Relaxed structures from a DFT study of a Ga vacancy near the interface of Al2SiO5 on GaN(0001)

They can include metastable forms and reference structures, such as a clean host or a free molecule. Learned potentials proposed many of the starting structures, and made any amorphous part.

A periodic cell (Al30Ga74H4N75O76Si15, charge -1), relaxed in r2SCAN:
274
Lattice="11.4785 0 0 -0.4415 11.47 0 0.5053 -0.5656 23.5528" pbc="T T T"
N 3.582 0.932 0.04
N 7.225 8.614 0.042
N 0.994 10.134 0.044
N 0.461 1.665 0.068
N 2.677 3.971 0.072
N 8.053 5.557 0.078
N 10.27 7.846 0.066
N 9.375 10.872 0.085
Ga 8.452 0.725 0.513
Ga 5.377 1.512 0.512
Ga 7.557 3.745 0.566
Ga 4.493 4.539 0.616
Ga 1.406 5.298 0.632
Ga 9.852 6.006 0.624
Ga 3.627 7.545 0.553
Ga 5.843 9.837 0.57
Ga 2.819 10.556 0.606
Ga 2.241 2.206 0.701
Ga 10.681 3.006 0.664
Ga 6.664 6.83 0.678
Ga 0.581 8.325 0.663
Ga 8.921 9.077 0.736
Ga -0.334 11.378 0.726
N 3.46 7.7 2.433
N 8.473 0.691 2.493
N 5.405 1.44 2.488
N 7.598 3.74 2.528
N 4.451 4.324 2.5
N 5.85 9.891 2.533
N 2.272 2.18 2.624
N 10.684 2.974 2.607
N 1.412 5.286 2.582
N 9.829 6.03 2.581
N 6.884 6.874 2.555
N 0.539 8.328 2.595
N 2.759 10.634 2.564
N -0.342 11.374 2.642
N 8.957 9.119 2.65
Ga 6.717 0.187 3.181
Ga 3.649 0.939 3.2
Ga 8.903 2.471 3.185
Ga 5.83 3.258 3.183
Ga 2.752 4.006 3.208
Ga 11.14 4.762 3.226
Ga 8.017 5.528 3.205
Ga 1.899 7.043 3.232
Ga 10.258 7.809 3.238
Ga 7.149 8.594 3.226
Ga 4.094 9.317 3.176
Ga 1.011 10.104 3.235
Ga 9.355 10.903 3.236
Ga 0.523 1.694 3.261
N 6.726 0.177 5.144
N 8.927 2.46 5.145
N 5.844 3.217 5.138
N 4.079 9.349 5.142
N 3.635 0.929 5.163
N 0.539 1.689 5.209
N 2.742 3.98 5.167
N 11.151 4.754 5.174
N 8.064 5.515 5.161
N 1.871 7.056 5.179
N 10.271 7.826 5.189
N 7.169 8.6 5.177
N 0.993 10.116 5.189
N 9.372 10.891 5.184
N 4.971 6.273 5.298
Ga 11.581 -0.096 5.836
Ga 8.486 0.687 5.801
Ga 5.397 1.451 5.782
Ga 2.316 2.207 5.815
Ga 10.691 2.974 5.795
Ga 7.599 3.737 5.777
Ga 4.522 4.517 5.752
Ga 1.444 5.268 5.799
Ga 9.824 6.032 5.785
Ga 6.707 6.792 5.752
Ga 3.667 7.546 5.76
Ga 0.565 8.333 5.824
Ga 8.93 9.098 5.803
Ga 5.833 9.857 5.794
Ga 2.765 10.611 5.814
N 5.386 1.454 7.736
N 7.606 3.729 7.736
N 4.503 4.489 7.742
N 9.841 6.035 7.733
N 6.729 6.801 7.741
N 3.642 7.568 7.745
N 11.572 -0.101 7.806
N 8.502 0.684 7.756
N 2.306 2.196 7.792
N 10.701 2.973 7.75
N 1.441 5.271 7.753
N 0.572 8.354 7.786
N 8.94 9.094 7.762
N 5.831 9.865 7.754
N 2.752 10.612 7.788
Ga 6.72 0.191 8.348
Ga 8.059 5.533 8.313
Ga 3.644 0.917 8.411
Ga 0.527 1.692 8.399
Ga 8.939 2.471 8.38
Ga 5.823 3.242 8.365
Ga 2.759 3.999 8.394
Ga 11.16 4.757 8.363
Ga 4.951 6.276 8.365
Ga 1.899 7.056 8.389
Ga 10.28 7.822 8.368
Ga 7.162 8.577 8.367
Ga 4.073 9.32 8.425
Ga 9.354 10.864 8.433
Ga 0.997 10.132 8.472
N 8.08 5.545 10.246
N 6.715 0.225 10.275
N 8.952 2.487 10.345
N 5.819 3.259 10.319
N 11.171 4.752 10.32
N 1.9 7.051 10.331
N 10.312 7.811 10.312
N 7.149 8.57 10.314
N 3.64 0.91 10.389
N 0.504 1.688 10.37
N 2.742 4 10.371
N 4.941 6.256 10.351
N 4.074 9.297 10.385
N 9.312 10.854 10.419
N 0.982 10.166 10.499
Ga 5.405 1.463 10.94
Ga 2.29 2.201 10.889
Ga 7.6 3.792 10.853
Ga 9.835 6.038 10.858
Ga 6.716 6.775 10.883
Ga 5.847 9.881 10.899
Ga 8.441 0.712 10.968
Ga 10.701 3.003 10.982
Ga 4.504 4.508 11.037
Ga 1.438 5.297 10.962
Ga 0.588 8.318 10.95
Ga 8.913 9.013 11.017
Ga 11.489 -0.068 11.056
Ga 3.648 7.517 11.109
Ga 2.82 10.586 11.119
H 9.027 8.647 12.497
O 6.002 10.354 12.611
O 7.571 3.836 12.705
O 9.794 5.681 12.71
O 6.837 6.413 12.678
O 8.345 1.092 12.841
O 5.452 1.817 12.803
O 2.232 2.095 12.754
O 0.964 8.179 12.768
O 11.085 0.375 12.915
O 11.099 3.16 12.895
O 4.161 4.167 12.918
O 1.189 5.457 12.869
O 3.573 7.081 12.896
O 3.303 10.432 12.891
Al 7.106 2.268 13.41
Al 0.615 1.781 13.519
Al 11.142 4.837 13.491
Al 8.187 5.436 13.503
Al 3.865 2.247 13.605
Al 2.15 6.671 13.79
Al 9.502 0.193 13.894
O 8.134 10.103 14.011
Si 6.446 10.088 14.098
Si 0.55 8.828 14.193
Al 6.348 7.051 14.281
Si 4.272 4.774 14.448
O 1.327 10.217 14.445
Si 2.87 10.801 14.382
O 10.491 8.895 14.482
O 3.46 0.899 14.648
O 8.124 7.047 14.619
O 5.938 8.659 14.629
Al 8.83 8.644 14.849
O 8.737 4.491 14.886
O 5.555 5.609 14.85
O 7.098 2.414 15.08
O 4.08 3.261 15.138
O 2.946 5.524 15.103
O 1.154 7.55 15.094
O 6.469 -0.271 15.161
O 0.785 1.729 15.193
O 11.188 5.253 15.268
O 9.72 0.763 15.477
O 3.547 10.282 15.847
Si 9.756 4.763 16.03
Al 0.092 6.761 16.443
O 8.623 9.259 16.416
Al 1.053 0.826 16.578
Si 6.659 2.449 16.575
Al 5.609 -0.359 16.653
O 5.29 1.533 16.836
Al 3.612 2.414 16.751
O 10.102 3.369 16.843
O 0.755 10.581 16.879
Al 9.48 1.387 17.022
O 1.771 3.523 16.962
Al 2.779 5.061 16.97
O 9.693 6.119 16.96
O 6.598 3.903 17.218
O 2.679 0.986 17.304
O 1.457 6.191 17.426
O 11.15 8.158 17.409
Al 2.651 10.646 17.396
O 7.753 1.605 17.518
Al 11.711 3.249 17.695
O 3.883 6.619 17.69
O 6.708 6.793 17.723
O 4.001 3.897 17.751
Si 8.14 9.716 17.832
O 6.527 10.146 17.757
O 11.307 1.399 17.884
Si 0.382 9.432 17.981
O 9.357 -0.265 18.239
Al 8.426 6.741 18.235
O 2.018 9.066 18.201
O 4.206 10.822 18.216
Si 5.318 6.909 18.517
Al 2.407 7.334 18.46
Al 5.556 4.09 18.598
O 8.439 8.455 18.815
O 11.304 4.113 19.144
Al 5.438 10.076 19.218
O 11.231 10.207 19.213
Al 10.737 0.165 19.263
O 8.815 5.308 19.27
O 4.96 8.319 19.254
Al 7.535 1.736 19.386
O 9.162 2.541 19.394
O 5.38 5.597 19.541
O 6.192 2.82 19.631
Si 9.751 4.081 19.651
O 7.085 0.089 19.966
O 2.044 6.965 20.059
O 10.668 0.906 20.915
O 5.343 10.031 21.075
O 1.725 -0.376 21.305
O 7.67 1.994 21.331
O 1.403 2.566 21.304
O 10.109 3.794 21.277
O 2.313 4.727 21.291
O 9.373 7.319 21.294
O 6.347 7.507 21.331
O 2.921 9.052 21.35
O 8.032 9.862 21.338
O 4.601 2.621 21.404
Si 6.233 2.944 21.523
O 6.693 4.486 21.486
Al 5.669 5.885 21.518
O 0.229 6.007 21.453
Si 2.426 6.352 21.495
O 4.051 6.686 21.481
Al 4.601 8.447 21.537
O 0.228 8.639 21.457
Si 6.747 10.809 21.483
Al 9.43 2.137 21.573
Al 0.445 4.233 21.581
Al 7.918 8.146 21.709
Al 0.823 0.992 21.77
Al 3.039 3.209 21.789
Si 1.512 9.588 21.823
Si 10.856 7.31 21.862
H 4.041 0.368 22.572
H 8.507 5.005 22.611
H 9.883 10.228 22.619
N 7.172 -0.326 23.252
N 2.298 6.521 23.344
N 6.306 2.705 23.41
N 9.457 1.935 23.453
N 11.674 4.17 23.517
N 5.462 5.728 23.515
N 4.631 8.752 23.477

A periodic cell (Al30Ga74H4N75O76Si15, charge -1), relaxed in r2SCAN:
274
Lattice="11.4785 0 0 -0.4415 11.47 0 0.5053 -0.5656 23.5528" pbc="T T T"
N 7.273 8.559 0.036
N 3.63 0.84 0.069
N 0.501 1.604 0.074
N 2.71 3.901 0.075
N 8.111 5.5 0.064
Ga 3.685 7.414 0.129
N 10.339 7.794 0.088
N 1.052 10.068 0.073
N 9.428 10.818 0.084
Ga 8.5 0.668 0.52
Ga 5.427 1.446 0.52
Ga 7.6 3.696 0.56
Ga 9.894 5.951 0.646
Ga 5.886 9.758 0.6
Ga 2.287 2.13 0.71
Ga 10.728 2.95 0.677
Ga 4.54 4.441 0.658
Ga 1.449 5.221 0.673
Ga 6.728 6.769 0.725
Ga 0.643 8.265 0.723
Ga 8.968 9.025 0.743
Ga 2.875 10.469 0.67
Ga -0.285 11.32 0.746
N 8.523 0.644 2.496
N 5.456 1.359 2.486
N 7.643 3.696 2.511
N 4.497 4.269 2.506
N 2.309 2.078 2.624
N 10.736 2.934 2.615
N 1.491 5.252 2.608
N 9.913 5.984 2.587
N 6.944 6.832 2.563
N 0.73 8.227 2.648
N 9.062 9.086 2.647
N 5.897 9.821 2.554
N 2.87 10.456 2.625
N -0.274 11.309 2.659
Ga 5.851 3.211 3.135
Ga 6.757 0.132 3.18
Ga 3.703 0.847 3.198
Ga 8.938 2.441 3.176
Ga 2.811 3.924 3.162
Ga 11.202 4.73 3.237
Ga 8.065 5.509 3.159
Ga 10.356 7.762 3.237
Ga 7.234 8.542 3.18
Ga 9.41 10.867 3.24
Ga 0.563 1.641 3.268
Ga 1.081 10.041 3.279
Ga 2.08 6.936 3.408
N 4.048 7.182 3.448
Ga 4.221 9.166 3.371
N 4.686 6.558 4.88
N 6.72 0.226 5.148
N 8.911 2.482 5.137
N 5.809 3.29 5.109
N 2.684 4.009 5.137
N 7.999 5.552 5.131
N 7.143 8.664 5.145
N 3.624 0.966 5.163
N 0.529 1.699 5.217
N 11.11 4.764 5.184
N 10.242 7.841 5.187
N 0.986 10.129 5.228
N 9.365 10.907 5.189
N 1.776 7.072 5.322
N 4.065 9.458 5.297
Ga 6.593 6.864 5.549
Ga 4.451 4.635 5.556
Ga 7.572 3.768 5.742
Ga 11.567 -0.08 5.85
Ga 8.481 0.712 5.795
Ga 5.38 1.51 5.766
Ga 2.305 2.238 5.804
Ga 10.671 2.982 5.79
Ga 1.386 5.271 5.84
Ga 9.773 6.053 5.77
Ga 8.905 9.112 5.79
Ga 5.836 9.927 5.835
Ga 3.528 7.692 5.888
Ga 0.497 8.366 5.875
Ga 2.734 10.688 5.87
N 4.472 4.59 7.607
N 6.632 6.832 7.598
N 5.358 1.504 7.725
N 10.672 2.998 7.748
N 7.578 3.762 7.705
N 9.797 6.069 7.723
N 11.543 -0.069 7.822
N 8.48 0.717 7.752
N 2.285 2.239 7.785
N 1.396 5.296 7.784
N 3.596 7.62 7.811
N 0.526 8.398 7.832
N 8.903 9.118 7.754
N 5.81 9.918 7.785
N 2.712 10.664 7.837
Ga 7.99 5.583 8.243
Ga 5.778 3.315 8.294
Ga 7.118 8.59 8.322
Ga 6.698 0.247 8.351
Ga 3.62 0.969 8.42
Ga 0.504 1.728 8.398
Ga 8.907 2.506 8.368
Ga 2.748 4.046 8.356
Ga 11.11 4.782 8.364
Ga 4.912 6.321 8.364
Ga 1.843 7.087 8.412
Ga 10.235 7.851 8.379
Ga 9.321 10.891 8.431
Ga 4.046 9.383 8.45
Ga 0.961 10.172 8.508
N 8.035 5.586 10.193
N 6.688 0.267 10.278
N 8.918 2.522 10.337
N 5.778 3.31 10.266
N 2.724 4.037 10.345
N 11.135 4.78 10.32
N 4.912 6.291 10.338
N 1.867 7.084 10.347
N 10.278 7.842 10.324
N 7.115 8.589 10.275
N 3.615 0.953 10.395
N 0.479 1.721 10.372
N 4.047 9.338 10.405
N 9.282 10.882 10.42
N 0.956 10.2 10.53
Ga 7.561 3.833 10.816
Ga 9.79 6.064 10.837
Ga 5.381 1.516 10.917
Ga 2.265 2.243 10.884
Ga 1.409 5.323 10.947
Ga 6.687 6.808 10.87
Ga 5.828 9.914 10.884
Ga 8.416 0.745 10.968
Ga 10.668 3.031 10.978
Ga 4.476 4.544 11.024
Ga 0.555 8.347 10.965
Ga 8.87 9.04 11.006
Ga 11.459 -0.036 11.061
Ga 3.621 7.553 11.107
Ga 2.798 10.63 11.133
H 8.941 8.67 12.489
O 6.027 10.349 12.602
O 7.544 3.867 12.676
O 9.769 5.703 12.691
O 6.825 6.445 12.661
O 8.333 1.119 12.843
O 5.44 1.851 12.786
O 2.219 2.124 12.755
O 0.974 8.199 12.778
O 11.067 0.402 12.918
O 11.081 3.183 12.894
O 4.15 4.195 12.9
O 1.176 5.479 12.86
O 3.571 7.104 12.893
O 3.313 10.491 12.9
Al 7.094 2.301 13.397
Al 0.599 1.805 13.518
Al 11.124 4.865 13.471
Al 8.169 5.457 13.49
Al 3.856 2.272 13.595
Al 2.141 6.693 13.777
Al 9.488 0.22 13.899
O 8.134 10.124 14.032
Si 6.447 10.102 14.097
Si 0.554 8.851 14.2
Al 6.34 7.077 14.265
Si 4.276 4.797 14.43
O 1.33 10.245 14.445
Si 2.87 10.837 14.392
O 10.492 8.911 14.47
O 8.115 7.062 14.609
O 5.932 8.678 14.639
O 3.452 0.939 14.667
O 5.563 5.626 14.834
Al 8.832 8.656 14.846
O 8.738 4.503 14.862
O 7.083 2.434 15.07
O 4.09 3.286 15.124
O 2.951 5.544 15.089
O 1.155 7.571 15.1
O 6.463 -0.256 15.158
O 0.778 1.719 15.192
O 11.188 5.267 15.251
O 9.716 0.773 15.485
O 3.548 10.303 15.849
Si 9.757 4.766 16.01
Al 0.103 6.757 16.438
O 8.651 9.242 16.427
Al 1.048 0.791 16.56
Si 6.653 2.441 16.569
Al 5.615 -0.359 16.654
Al 3.597 2.403 16.721
O 5.28 1.528 16.827
O 10.114 3.365 16.805
O 1.795 3.51 16.91
Al 2.798 5.046 16.944
O 0.758 10.551 16.877
Al 9.483 1.406 17.029
O 9.696 6.113 16.952
O 6.601 3.89 17.228
O 2.671 0.972 17.304
O 1.484 6.18 17.404
O 11.171 8.129 17.444
Al 2.661 10.643 17.407
O 7.743 1.573 17.498
Al 0.255 3.231 17.641
O 4.003 3.881 17.747
O 3.921 6.627 17.677
O 6.726 6.775 17.777
Si 8.163 9.697 17.842
O 6.542 10.107 17.762
O 11.32 1.386 17.863
Si 0.397 9.416 17.996
O 9.366 -0.28 18.25
Al 8.454 6.719 18.248
O 2.038 9.057 18.209
O 4.225 10.801 18.223
Al 2.433 7.324 18.425
Si 5.328 6.882 18.546
Al 5.554 4.04 18.609
O 8.473 8.433 18.823
O 11.34 4.099 19.089
Al 5.471 10.076 19.23
O 11.255 10.207 19.223
Al 10.756 0.162 19.252
O 9.204 2.513 19.314
O 8.859 5.282 19.271
O 4.966 8.287 19.329
Al 7.573 1.698 19.377
O 6.213 2.761 19.618
Si 9.795 4.042 19.614
O 5.358 5.556 19.563
O 7.118 0.045 19.974
O 2.149 6.916 20.025
O 10.705 0.878 20.911
O 5.378 10.002 21.093
O 10.176 3.748 21.24
O 1.779 -0.427 21.328
O 7.744 1.96 21.297
O 1.442 2.505 21.307
O 2.362 4.656 21.278
O 9.45 7.249 21.314
O 6.388 7.435 21.32
O 8.068 9.791 21.322
O 4.648 2.572 21.403
O 6.762 4.419 21.449
Al 4.649 8.4 21.429
O 2.969 9.002 21.355
Si 6.283 2.882 21.53
Al 5.73 5.8 21.489
O 0.388 5.995 21.481
Si 2.365 6.279 21.478
O 0.292 8.594 21.463
Si 6.799 10.753 21.494
Al 9.487 2.099 21.599
Al 0.501 4.16 21.602
O 4.06 6.629 21.576
Al 7.971 8.077 21.714
Al 0.859 0.933 21.78
Al 3.084 3.141 21.799
Si 10.928 7.275 21.894
Si 1.572 9.543 21.853
H 4.079 0.242 22.602
H 8.575 4.957 22.599
H 9.941 10.182 22.618
N 7.223 -0.395 23.258
N 6.361 2.63 23.387
N 2.313 6.443 23.368
N 9.508 1.881 23.459
N 11.72 4.117 23.52
N 5.554 5.608 23.501
N 4.668 8.667 23.499

A periodic cell (Al30Ga74H4N75O76Si15, charge +1), relaxed in r2SCAN:
274
Lattice="11.4785 0 0 -0.4415 11.47 0 0.5053 -0.5656 23.5528" pbc="T T T"
N 3.577 0.901 0.018
N 4.948 6.24 0.042
N 0.986 10.121 0.047
N 0.453 1.652 0.06
N 2.688 3.941 0.093
N 8.051 5.555 0.108
N 10.276 7.838 0.072
N 7.221 8.578 0.075
N 9.369 10.86 0.08
Ga 8.452 0.72 0.493
Ga 5.373 1.463 0.487
Ga 7.56 3.732 0.548
Ga 4.495 4.474 0.535
Ga 10.676 2.999 0.643
Ga 1.416 5.294 0.626
Ga 9.865 5.997 0.613
Ga 3.643 7.513 0.61
Ga 5.846 9.824 0.571
Ga 2.812 10.53 0.59
Ga 2.229 2.159 0.679
Ga 6.653 6.808 0.715
Ga 0.582 8.317 0.663
Ga 8.926 9.068 0.73
Ga -0.341 11.365 0.715
N 8.467 0.702 2.479
N 5.379 1.443 2.469
N 7.519 3.756 2.522
N 5.849 9.904 2.539
N 2.284 2.185 2.604
N 10.666 2.984 2.593
N 1.496 5.268 2.582
N 9.844 6.022 2.578
N 6.775 6.845 2.644
N 3.578 7.622 2.555
N 0.553 8.319 2.6
N 8.951 9.115 2.648
N 2.751 10.619 2.555
N -0.344 11.381 2.635
Ga 5.677 3.3 3.07
Ga 2.893 3.981 3.112
Ga 6.713 0.211 3.159
Ga 3.633 0.917 3.174
Ga 0.517 1.709 3.234
Ga 8.87 2.487 3.162
Ga 11.179 4.757 3.199
Ga 8.037 5.527 3.173
Ga 1.909 7.054 3.217
Ga 10.266 7.813 3.221
Ga 7.151 8.617 3.201
Ga 4.09 9.342 3.161
Ga 1.003 10.107 3.223
Ga 9.351 10.913 3.215
N 4.983 6.244 3.671
N 5.013 6.41 4.876
N 6.727 0.207 5.128
N 3.633 0.951 5.144
N 8.918 2.485 5.124
N 5.826 3.264 5.074
N 2.763 4.01 5.109
N 8.065 5.53 5.144
N 4.085 9.388 5.143
N 0.538 1.712 5.186
N 11.164 4.766 5.151
N 1.872 7.068 5.177
N 10.267 7.838 5.178
N 7.17 8.641 5.166
N 0.993 10.132 5.181
N 9.372 10.917 5.168
Ga 11.58 -0.073 5.825
Ga 8.491 0.712 5.791
Ga 5.397 1.46 5.757
Ga 2.301 2.212 5.791
Ga 10.685 2.989 5.779
Ga 7.597 3.747 5.754
Ga 4.472 4.346 5.826
Ga 1.441 5.277 5.784
Ga 9.851 6.041 5.773
Ga 6.879 6.874 5.789
Ga 3.537 7.707 5.821
Ga 0.542 8.361 5.823
Ga 8.954 9.137 5.796
Ga 5.839 9.903 5.798
Ga 2.747 10.656 5.817
N 8.502 0.703 7.74
N 5.384 1.487 7.709
N 10.699 2.99 7.73
N 7.599 3.745 7.708
N 4.509 4.538 7.715
N 1.444 5.284 7.731
N 9.837 6.05 7.715
N 6.703 6.813 7.695
N 3.657 7.574 7.721
N 8.938 9.108 7.748
N 5.83 9.89 7.745
N 11.573 -0.083 7.79
N 2.312 2.225 7.764
N 0.576 8.369 7.775
N 2.752 10.63 7.78
Ga 6.722 0.222 8.345
Ga 8.063 5.537 8.309
Ga 3.644 0.94 8.409
Ga 0.525 1.71 8.392
Ga 8.942 2.486 8.374
Ga 5.838 3.256 8.375
Ga 2.741 4.017 8.407
Ga 11.156 4.768 8.359
Ga 4.953 6.304 8.405
Ga 1.884 7.064 8.393
Ga 10.28 7.836 8.367
Ga 7.162 8.61 8.367
Ga 4.078 9.356 8.434
Ga 9.355 10.885 8.43
Ga 0.993 10.152 8.476
N 8.075 5.562 10.227
N 6.713 0.243 10.263
N 8.951 2.504 10.332
N 5.814 3.282 10.308
N 11.173 4.766 10.306
N 4.942 6.273 10.348
N 1.902 7.064 10.317
N 10.311 7.823 10.299
N 7.144 8.58 10.297
N 3.642 0.926 10.376
N 0.507 1.704 10.352
N 2.747 4.018 10.362
N 4.073 9.308 10.376
N 9.311 10.868 10.405
N 0.983 10.181 10.485
Ga 5.405 1.477 10.943
Ga 2.29 2.214 10.891
Ga 7.602 3.807 10.857
Ga 9.835 6.051 10.858
Ga 6.722 6.792 10.895
Ga 0.585 8.334 10.949
Ga 5.847 9.899 10.9
Ga 8.442 0.726 10.967
Ga 10.703 3.016 10.983
Ga 1.434 5.313 10.971
Ga 8.914 9.028 11.009
Ga 11.49 -0.053 11.053
Ga 4.504 4.523 11.06
Ga 3.64 7.536 11.119
Ga 2.816 10.602 11.122
H 9.01 8.645 12.482
O 6.016 10.377 12.602
O 2.237 2.096 12.748
O 7.57 3.839 12.7
O 9.792 5.68 12.697
O 6.835 6.408 12.673
O 8.356 1.096 12.831
O 5.459 1.826 12.795
O 0.963 8.188 12.751
O 11.092 0.38 12.901
O 11.105 3.163 12.883
O 4.163 4.17 12.917
O 1.184 5.46 12.864
O 3.569 7.071 12.887
O 3.31 10.427 12.881
Al 7.117 2.268 13.414
Al 0.619 1.783 13.521
Al 11.136 4.837 13.498
Al 8.192 5.437 13.512
Al 3.869 2.238 13.608
Al 2.16 6.653 13.803
Al 9.509 0.184 13.886
O 8.14 10.095 14.003
Si 6.453 10.089 14.092
Si 0.553 8.825 14.183
Al 6.349 7.049 14.282
O 1.334 10.21 14.438
Si 2.876 10.79 14.38
Si 4.284 4.764 14.456
O 10.492 8.89 14.464
O 3.467 0.889 14.64
O 8.125 7.039 14.613
O 5.932 8.658 14.601
O 5.568 5.599 14.847
Al 8.836 8.637 14.85
O 8.772 4.476 14.87
O 7.117 2.406 15.083
O 4.093 3.249 15.137
O 2.955 5.514 15.104
O 1.157 7.543 15.08
O 6.479 -0.276 15.162
O 0.795 1.732 15.193
O 11.2 5.248 15.272
O 9.734 0.756 15.464
O 3.555 10.273 15.842
Si 9.767 4.753 16.037
Al 0.099 6.757 16.439
O 8.617 9.243 16.416
Al 1.067 0.829 16.578
Si 6.679 2.437 16.578
Al 5.616 -0.377 16.654
O 5.311 1.521 16.843
Al 3.635 2.4 16.755
O 10.107 3.369 16.867
O 0.763 10.581 16.878
Al 9.497 1.362 17.013
O 1.77 3.518 16.982
Al 2.779 5.049 16.979
O 9.693 6.111 16.96
O 6.618 3.89 17.225
O 2.694 0.98 17.302
O 1.461 6.187 17.427
O 11.151 8.157 17.394
Al 2.656 10.636 17.393
O 7.779 1.601 17.528
Al 11.714 3.245 17.719
O 4.014 3.886 17.75
O 3.889 6.604 17.697
O 6.708 6.775 17.729
Si 8.142 9.7 17.834
O 6.528 10.129 17.762
O 11.309 1.391 17.888
Si 0.389 9.425 17.973
O 9.364 -0.28 18.235
Al 8.429 6.732 18.229
O 2.023 9.054 18.199
O 4.21 10.803 18.218
Si 5.32 6.893 18.522
Al 2.413 7.326 18.459
Al 5.567 4.079 18.592
O 8.441 8.442 18.821
O 11.313 4.098 19.183
Al 5.435 10.049 19.221
O 11.243 10.193 19.215
Al 10.747 0.146 19.256
O 8.815 5.304 19.276
O 4.966 8.293 19.281
Al 7.54 1.707 19.383
O 9.157 2.535 19.46
O 6.201 2.807 19.64
O 5.387 5.578 19.555
Si 9.75 4.085 19.672
O 7.096 0.061 19.974
O 2.076 6.946 20.062
O 10.673 0.89 20.911
O 5.343 10.005 21.089
O 1.747 -0.385 21.31
O 1.409 2.551 21.309
O 10.107 3.811 21.303
O 2.321 4.712 21.323
O 9.378 7.277 21.314
O 7.654 1.962 21.352
O 4.603 2.605 21.417
O 6.346 7.473 21.372
O 2.924 9.018 21.382
O 8.034 9.822 21.36
Al 9.427 2.136 21.539
Si 6.235 2.918 21.488
O 6.686 4.462 21.52
Al 5.663 5.855 21.492
O 0.281 6.016 21.478
Si 2.421 6.343 21.51
O 4.055 6.653 21.524
O 0.221 8.638 21.456
Si 6.752 10.775 21.482
Al 0.451 4.225 21.565
Al 4.605 8.416 21.554
Al 7.922 8.107 21.726
Al 0.822 0.973 21.756
Al 3.038 3.186 21.784
Si 1.513 9.575 21.822
Si 10.866 7.304 21.865
H 4.029 0.328 22.55
H 8.501 5.028 22.641
H 9.879 10.214 22.614
N 7.175 -0.358 23.256
N 9.454 1.931 23.437
N 6.309 2.662 23.425
N 2.316 6.511 23.385
N 11.69 4.162 23.519
N 4.631 8.713 23.513
